Simulation summary

- Y3IrGa3Sn2 in No. 189: r2SCAN reflectance (450 nm) 52 %, reflectance (550 nm) 53 %, reflectance (633 nm) 53 %, reflectance (650 nm) 54 %
- La2Ge2Bi in No. 65: r2SCAN+rVV10 resistivity times mean free path along worst axis 38.7 ×10⁻¹⁶ Ω m²
- Pt6SnTe2 in I4mm: r2SCAN nearest neighbours (Pt–Te) 2.53 Å, nearest neighbours (Pt–Sn) 2.81 Å, nearest neighbours (Pt–Pt) 2.84 Å
- ZnIn2TiO6 in No. 146: r2SCAN mean electron mass 0.41 electron masses